Computed values

Crystal	Case	Theory	Remark	Result
hydroxylated wurtzite ZnO(0001) (5.6 bridging OH/nm²)	surface Zn atom (bonded to 4 O, and to Cl of the adsorbate; 1.0 Å below the adsorbate-free surface's top heavy atom) beside the adsorbed product of the step O-H* + MoO2Cl2 → O-MoO2Cl* + HCl, 0.92 nm⁻² coverage	r2SCAN ΔSCF on r2SCAN+rVV10 geometries	its lab check passed, but had no case like this; the slab has an unscreened polarization field; the slab's own field lowers the top's lines by roughly 0.2 eV against the substrate's; the product may have lower forms	core-level Zn 2p3/2 binding-energy shift (relative to the substrate's own line) 0.38 eV; initial-state part of the Zn 2p3/2 shift (relative to the substrate's own line) 0.12 eV
bare amorphous InGaZnO4	surface Zn atom (bonded to 3 O, and to O of the adsorbate; 1.6 Å below the adsorbate-free surface's top heavy atom) beside intact adsorbed W(CO)6, coverage 0.86 per nm²	r2SCAN ΔSCF on r2SCAN+rVV10 geometries	its lab check passed, but had no case like this; one small patch, and a learned potential made the glass; a bond of the surface opens	core-level Zn 2p3/2 binding-energy shift (relative to the substrate's own line) 0.30 eV; initial-state part of the Zn 2p3/2 shift (relative to the substrate's own line) 0.15 eV; final-state (screening) part of the Zn 2p3/2 shift (relative to the substrate's own line) 0.15 eV